According to ωB97X-D3(BJ), gaseous VO(OEt)3 (name: triethoxooxovanadium) has a vibrational zero-point energy of 5.907 eV. According to ωB97X-D3(BJ), gaseous Y(OEt)3⁻ (doublet, anion of: triethoxoyttrium) has a vibrational zero-point energy of 5.651 eV. According to ωB97X-D3(BJ), gaseous TiCl3(dmae)⁺ (doublet, rearranged, cation of: trichloro(2-dimethylaminoethoxo)titanium) has a vibrational zero-point energy of 4.045 eV. At the ωB97X-D3(BJ) level, gaseous IrCp(CO)(thf) (name: carbonyl(cyclopentadienyl)(tetrahydrofuran)iridium) shows a vibrational zero-point energy of 5.808 eV. At the ωB97X-D3(BJ) level, gaseous GaMe2(hmds) (name: (bis(trimethylsilyl)amido)dimethylgallium) shows a vibrational zero-point energy of 8.235 eV. At the ωB97X-D3(BJ) level, gaseous W(O)Et4⁻ (doublet, anion of: tetraethyloxotungsten) shows a vibrational zero-point energy of 7.129 eV. According to ωB97X-D3(BJ), gaseous Pt(CO)2(PMe3) (name: dicarbonyl(trimethylphosphine)platinum) has a vibrational zero-point energy of 3.567 eV. According to ωB97X-D3(BJ), gaseous PMe2(OiPr)⁺ (doublet, cation of: isopropoxydimethylphosphine) has a vibrational zero-point energy of 4.775 eV. At the ωB97X-D3(BJ) level, gaseous ScCp2(SiH3) (name: bis(cyclopentadienyl)(silyl)scandium) shows a vibrational zero-point energy of 5.282 eV.